{"formula": "(Al, Ta)-codoped t-ZrO2 (P42/nmc) with dopants on 12.5% and 12.5% of cation sites, respectively", "case": "fully relaxed Zr24Al4Ta4O64 supercell, one special quasi-random structure", "xc": "DFT (PBEsol)", "remark": "the same calculation in r2SCAN+rVV10 missed its lab check; the tetragonal cell is distorted, and is tetragonal only on average", "E − E_Pca2_1 [meV per formula unit]": -17.7}
{"formula": "antipolar orthorhombic (Pbca) ZrO2 doped with 3.12 cat.% Te", "case": "fully relaxed Zr31TeO64 supercell, one special quasi-random structure", "xc": "DFT (PBEsol)", "remark": "not checked against measurements", "E − E_Pca2_1 [meV per formula unit]": -8.2}
{"formula": "antipolar orthorhombic (Pbca) HfO2 doped with 12.5 cat.% Nd, charge-compensated by oxygen vacancies on 3.12% of the O sites", "case": "fully relaxed Hf28Nd4O62 supercell, one special quasi-random structure", "xc": "DFT-LDA", "remark": "not checked against measurements; the polar phase is strongly distorted", "E − E_Pca2_1 [meV per formula unit]": 0.2}
{"formula": "antipolar orthorhombic (Pbca) Hf0.5Zr0.5O2 doped with 6.25 cat.% Sb, charge-compensated by oxygen vacancies on 1.56% of the O sites", "case": "fully relaxed Hf15Zr15Sb2O63 supercell, one special quasi-random structure", "xc": "DFT (PBEsol)", "remark": "not checked against measurements", "E − E_Pca2_1 [meV per formula unit]": -5.2}
{"formula": "tetragonal (P42/nmc) HfO2:Cd with Cd at a cation-site fraction of 9.38% and compensating V_O at an O-site fraction of 4.69%", "case": "fully relaxed Hf29Cd3O61 supercell, one special quasi-random structure", "xc": "r2SCAN+rVV10", "remark": "this method missed its lab check; the tetragonal cell is distorted, and is tetragonal only on average", "E − E_Pca2_1 [meV per formula unit]": -10.9}
{"formula": "antipolar orthorhombic HfO2 (space group Pbca) with substitutional silicon at 3.12% of cation sites and charge-uncompensated vacancies at 3.12% of O sites", "case": "fully relaxed Hf31SiO62 supercell, one special quasi-random structure", "xc": "DFT (r2SCAN)", "remark": "not checked against measurements", "E − E_Pca2_1 [meV per formula unit]": -26.1}
{"formula": "antipolar Pbca polymorph of HfO2 co-substituted with lanthanum (6.25% of metal sites) and cerium (3.12% of metal sites) and compensated by oxygen vacancies (1.56% of oxygen sites)", "case": "fully relaxed Hf29La2CeO63 supercell, one special quasi-random structure", "xc": "DFT (PBEsol)", "remark": "not checked against measurements", "E − E_Pca2_1 [meV per formula unit]": -8.0}
{"formula": "antipolar orthorhombic (Pbca) ZrO2 with Gd on 6.25% of the cation sites and Ta on 6.25% of the cation sites", "case": "stress-free, one quasi-random Zr28Gd2Ta2O64 cell", "xc": "HSE06 on r2SCAN+rVV10 geometries", "remark": "not checked against measurements", "E − E_Pca2_1 [meV per formula unit]": -7.8}
{"formula": "antipolar orthorhombic (Pbca) HfO2 with Mo on 6.25% of the cation sites and compensating vacancies on 3.12% of the cation sites", "case": "stress-free, one quasi-random Hf29Mo2O64 cell", "xc": "DFT (PBEsol)", "remark": "not checked against measurements", "E − E_Pca2_1 [meV per formula unit]": -10.0}
{"formula": "tetragonal (P42/nmc) ZrO2 with Te on 12.5% of the cation sites", "case": "stress-free, one quasi-random Zr28Te4O64 cell", "xc": "r2SCAN+rVV10", "remark": "this method missed its lab check", "E − E_Pca2_1 [meV per formula unit]": 63.9}
{"formula": "centrosymmetric orthorhombic (Pbcn) HfO2 with Y dopants on 6.25% and Nb dopants on 6.25% of the metal sites", "case": "fully relaxed Hf28Y2Nb2O64 supercell, one special quasi-random structure", "xc": "DFT (PBEsol)", "remark": "not checked against measurements", "E − E_Pca2_1 [meV per formula unit]": 59.8}
{"formula": "Gd,F-codoped monoclinic ZrO2 (P21/c) with Gd on 3.12% of cation sites and F on 1.56% of anion sites", "case": "fully relaxed Zr31GdO63F supercell, one special quasi-random structure", "xc": "HSE06 on r2SCAN+rVV10 geometries", "remark": "not checked against measurements", "E − E_Pca2_1 [meV per formula unit]": -57.8}